r2SCAN+U gives triclinic CoMoO3(SeO3)·H2O (P-1, no. 2) a nearest neighbours (H–O) of 0.98 Å, a nearest neighbours (Se–O) of 1.67 Å, a nearest neighbours (Mo–O) of 1.72 Å and a nearest neighbours (Co–O) of 1.98 Å.
r2SCAN predicts that tetragonal Sr2Pd4InSi3 (P-4m2, no. 115) has a nearest neighbours (Pd–Si) of 2.44 Å, a nearest neighbours (Pd–In) of 2.66 Å and a nearest neighbours (Sr–Pd) of 3.27 Å.
r2SCAN+U gives MnSn3(PO4)4 (Pm) a nearest neighbours (P–O) of 1.48 Å, a nearest neighbours (Sn–O) of 2.01 Å and a nearest neighbours (Mn–O) of 2.10 Å.
r2SCAN gives hexagonal La3Pd2PtIn3 (P-62m, no. 189) a nearest neighbours (Pt–In) of 2.83 Å, a nearest neighbours (Pd–In) of 2.98 Å and a nearest neighbours (La–Pd) of 3.14 Å.
r2SCAN gives orthorhombic Ti6Pd5Sn (Immm, no. 71) a nearest neighbours (Ti–Pd) of 2.73 Å and a nearest neighbours (Pd–Sn) of 2.83 Å.
r2SCAN+rVV10 gives triclinic KHg2PdBr8 (P-1, no. 2) a nearest neighbours (Pd–Br) of 2.47 Å, a nearest neighbours (Hg–Br) of 2.65 Å and a nearest neighbours (K–Br) of 3.31 Å.
r2SCAN+rVV10 gives triclinic C17H13NO5 (P-1, no. 2) a nearest neighbours (H–O) of 0.98 Å, a nearest neighbours (C–H) of 1.08 Å, a nearest neighbours (C–O) of 1.21 Å, a nearest neighbours (C–N) of 1.31 Å and a nearest neighbours (C–C) of 1.37 Å.
r2SCAN+U+rVV10 predicts that monoclinic CoHF3 (P2_1/c, no. 14) has a nearest neighbours (H–F) of 1.00 Å and a nearest neighbours (Co–F) of 2.01 Å.
r2SCAN+U gives Co3F8·2H2O (P-1) a nearest neighbours (O–H) of 0.97 Å, a nearest neighbours (H–F) of 1.72 Å, a nearest neighbours (Co–F) of 1.86 Å and a nearest neighbours (Co–O) of 2.02 Å.
r2SCAN predicts that CaTiRh (P4/nmm) has a nearest neighbours (Ti–Rh) of 2.51 Å and a nearest neighbours (Ca–Rh) of 3.28 Å.
r2SCAN+rVV10 predicts that triclinic C9H13AgBr2N4S (P-1, no. 2) has a nearest neighbours (C–H) of 1.08 Å, a nearest neighbours (C–N) of 1.33 Å, a nearest neighbours (C–S) of 1.69 Å, a nearest neighbours (H–Br) of 2.56 Å, a nearest neighbours (Ag–S) of 2.59 Å and a nearest neighbours (Ag–Br) of 2.68 Å.
r2SCAN predicts that monoclinic CaRh3 (C2/m, no. 12) has a nearest neighbours (Rh–Rh) of 2.59 Å and a nearest neighbours (Ca–Rh) of 3.00 Å.
r2SCAN gives trigonal CaZrTeO6 (P312, no. 149) a nearest neighbours (Te–O) of 1.93 Å, a nearest neighbours (Zr–O) of 2.10 Å and a nearest neighbours (Ca–O) of 2.42 Å.
r2SCAN predicts that Hf3Ni7 (P-1) has a nearest neighbours (Ni–Ni) of 2.39 Å and a nearest neighbours (Hf–Ni) of 2.57 Å.
r2SCAN predicts that tetragonal Y5RhAg4 (P4/mmm, no. 123) has a nearest neighbours (Y–Rh) of 3.00 Å and a nearest neighbours (Y–Ag) of 3.12 Å.
r2SCAN+rVV10 gives trigonal GdSiBr (P-3m1, no. 164) a nearest neighbours (Si–Si) of 2.34 Å and a nearest neighbours (Gd–Br) of 2.96 Å.